Simulation summary

TM gives the (11-20) surface of Ba2Pt [R-3m] (11.3 Å film) an electronic DOS in a window of about ±0.2 eV centered on the Fermi energy of 0.689 states/eV per atom.
DFT-LDA predicts that AuSn₅P₄ (100) [I4/mmm] (5.9 Å film) (remark: doubtful: it includes the strain energy of another functional's geometry) has a surface energy γ of 0.88 J/m^2.
DFT-LDA predicts that PtPd (11-20) [P-6m2] (4.1 Å film) (remark: doubtful) has an electronic DOS in a window of about ±0.2 eV centered on the Fermi energy of 2.444 states/eV per atom.
HSE predicts that the point defect V(Pt)⁰ in Mg₄Rh₂PtAu [R-3m] (32-atom cell, from the pure elements) (remark: doubtful: it includes the strain energy of another functional's geometry) has a defect formation enthalpy ΔH_f of 2.35 eV.
HSE predicts that Cd5ZnSe6 [P3m1] has a calculated maximum bandgap in the neighbourhood of the Fermi energy of 1.600 eV and a calculated occupied-unoccupied gap of 1.600 eV.
DFT-LDA gives NaAg₂Cl₃ (110) [I4/mmm] (11.0 Å film) a calculated energy band gap of 1.42 eV.
PET-OMAD-S (machine-learned potential) predicts that Zr₂V₃Ir [P6₃/mmc] has a min. optical phonon freq. at Γ (imag. as negative) of 79.30 cm-1.
GGA-PBEsol gives the point defect Sc(Sb)⁰ in Sc₄SbS₃ [P6₃/mmc] (48-atom cell) an electronic DOS in a window of about ±0.4 eV centered on the Fermi energy of 0.527 states/eV per atom.
TASK gives a (111) film of Cs₂ThI₆ (about 14 Å thick (on the ordered crystal's own axes)) a valence band maximum below the vacuum level of 6.25 eV.
DFT-LDA predicts that BaAl₂Ge₂ (101) [I4/mmm] (12.1 Å film) has a WF of 4.10 eV.
GGA-PBEsol gives the point defect Ga(Si) in Fe₆AlSi [P4/mmm] (1 in 4) an electronic DOS in a window of about ±0.4 eV centered on the Fermi energy of 0.724 states/eV per atom, a spin polarization ratio near the Fermi energy of -31.93 %, a M_tot per cell of 53.09 μ_B and a largest single-site spin moment (m_max) of 2.324 μ_B.
N12 gives Ti2IrCo2PtAl2 [P-4m2] a spin polarization ratio near the Fermi energy of 16.83 % and a largest single-site spin moment (m_max) of 1.015 μ_B.
GGA-PBEsol gives RbAgH₂Br₄ [I222] a calculated energy band gap of 2.88 eV.
HSE gives the point defect V(I)⁰ (site 1 of 3) in Na₄LiI₅ [R-3m] (30-atom cell) an average displacement of first-nearest-neighbor atoms away from the defect site of -0.100 Å and a largest host-atom relaxation distance of 0.100 Å.
r²SCAN predicts that HfAuCuZn (110) [F-43m] (6.7 Å film) has an electronic DOS in a window of about ±0.2 eV centered on the Fermi energy of 0.589 states/eV per atom.
GGA-PBEsol gives the point defect V(Nb)⁰ (next to 2 Ge and 12 Nb) in Nb₈Ge [Fmmm] (36-atom cell) an electronic DOS in a window of about ±0.4 eV centered on the Fermi energy of 0.979 states/eV per atom.
PBEsol+DMFT predicts that the point defect O(N) in Co₃GaN [R-3m] (1 in 7) has a largest paramagnetic-state d-shell local moment at long times of 0.519 μ_B and a maximum instantaneous local moment of a d shell of 1.494 μ_B.
r²SCAN predicts that In5P2AsSb2 [Cm] has an a-axis lattice constant of 7.586 Å, a b-axis lattice constant of 21.99 Å and a unit cell dimension c of 4.377 Å.
r2SCAN+rVV10 predicts that the point defect Ag(Sn) in SnTi₃O₇ [P2₁/m] (1 in 4) (remark: doubtful: it includes the strain energy of another functional's geometry) has a substitution energy E_sub of 1.96 eV.
HSE06+D3(BJ) predicts that the point defect V(Sn)⁰ (site 1 of 3) in MgSn₃Zn₂O₆ [Cm] (24-atom cell) has a calculated maximum bandgap in the neighbourhood of the Fermi energy of 1.597 eV and a calculated occupied-unoccupied gap of 1.256 eV.
r²SCAN gives MgTiIrAl (110) [F-43m] (8.8 Å film) a WF of 4.00 eV.
HSE gives Fr₃HBr₂ [P-3m1] an average volume per atom of 47.0 Å³/atom.
rev-vdW-DF2 gives the point defect Nb(Te)⁰ in Nb₃Te₂ [I4/mmm] (25-atom cell) an electronic DOS in a window of about ±0.4 eV centered on the Fermi energy of 0.673 states/eV per atom.
HSE predicts that the (100) surface of YPd3Au4 [Immm] (7.9 Å film) has an electronic DOS in a window of about ±0.2 eV centered on the Fermi energy of 0.281 states/eV per atom.